Within DFT-LDA, MgCd3O4 [Amm2] (remark: doubtful: it includes the strain energy of another functional's geometry) is found to have an energy of formation of -1.60 eV/atom.